{"compound": "Al(N(CH3)2)2Cl adsorbed on Al/Cu-terminated η2-CuAl(001) (axes b < c < a)", "method": "r2SCAN+rVV10//rev-vdW-DF2", "remark": "the same calculation in rev-vdW-DF2 missed its lab check on binding energies", "adsorption Gibbs free energy ΔG_ads(T, p) at T = 200 °C and p = 10 Pa, harmonic approximation [eV]": -1.76, "adsorption Gibbs free energy ΔG_ads(T, p) at T = 300 °C and p = 10 Pa, harmonic approximation [eV]": -1.43, "adsorption Gibbs free energy ΔG_ads(T, p) at T = 400 °C and p = 10 Pa, harmonic approximation [eV]": -1.11}
{"compound": "W(C6H6)2 adsorbed on the Si-terminated (112) surface of tetragonal WSi2", "method": "rev-vdW-DF2", "remark": "this method missed its lab check on binding energies", "adsorption Gibbs free energy ΔG_ads(T, p) at T = 200 °C and p = 10 Pa, harmonic approximation [eV]": 0.15}
{"compound": "cyclo[CH2CH2CH2CH2CH2CH2] adsorbed on a Mo/Si-terminated tetragonal MoSi2(110) slab", "method": "optB88-vdW//rev-vdW-DF2", "remark": "the same calculation in rev-vdW-DF2 missed its lab check on binding energies", "adsorption Gibbs free energy ΔG_ads(T, p) at T = 200 °C and p = 10 Pa, harmonic approximation [eV]": 0.39, "adsorption Gibbs free energy ΔG_ads(T, p) at T = 300 °C and p = 10 Pa, harmonic approximation [eV]": 0.62, "adsorption Gibbs free energy ΔG_ads(T, p) at T = 400 °C and p = 10 Pa, harmonic approximation [eV]": 0.84}
{"compound": "CH3CHCH2 adsorbed on the Al-terminated Ni2Al3(10-11) surface", "method": "RPBE//rev-vdW-DF2", "remark": "the same calculation in rev-vdW-DF2 missed its lab check on binding energies", "adsorption Gibbs free energy ΔG_ads(T, p) at T = 200 °C and p = 10 Pa, harmonic approximation [eV]": 0.35, "adsorption Gibbs free energy ΔG_ads(T, p) at T = 300 °C and p = 10 Pa, harmonic approximation [eV]": 0.62, "adsorption Gibbs free energy ΔG_ads(T, p) at T = 400 °C and p = 10 Pa, harmonic approximation [eV]": 0.89}
{"compound": "Ni(CH2CHCH2)Cp adsorbed on Al-terminated NiAl(100)", "method": "RPBE//rev-vdW-DF2", "remark": "the same calculation in rev-vdW-DF2 missed its lab check on binding energies", "adsorption Gibbs free energy ΔG_ads(T, p) at T = 200 °C and p = 10 Pa, harmonic approximation [eV]": -0.59, "adsorption Gibbs free energy ΔG_ads(T, p) at T = 300 °C and p = 10 Pa, harmonic approximation [eV]": -0.29, "adsorption Gibbs free energy ΔG_ads(T, p) at T = 400 °C and p = 10 Pa, harmonic approximation [eV]": 0.00}
{"compound": "Al(Me-amd)Cl2 adsorbed on Al/Co-terminated CoAl(110)", "system": "Me-amd: N,N'-dimethylacetamidinate", "method": "rev-vdW-DF2", "remark": "this method missed its lab check on binding energies", "adsorption Gibbs free energy ΔG_ads(T, p) at T = 300 °C and p = 10 Pa, harmonic approximation [eV]": -0.09, "adsorption Gibbs free energy ΔG_ads(T, p) at T = 400 °C and p = 10 Pa, harmonic approximation [eV]": 0.23}
{"compound": "CH3OH adsorbed on Ir(100)", "method": "optB88-vdW//rev-vdW-DF2", "remark": "the same calculation in rev-vdW-DF2 missed its lab check on binding energies", "adsorption Gibbs free energy ΔG_ads(T, p) at T = 200 °C and p = 10 Pa, harmonic approximation [eV]": 0.41, "adsorption Gibbs free energy ΔG_ads(T, p) at T = 300 °C and p = 10 Pa, harmonic approximation [eV]": 0.65, "adsorption Gibbs free energy ΔG_ads(T, p) at T = 400 °C and p = 10 Pa, harmonic approximation [eV]": 0.88}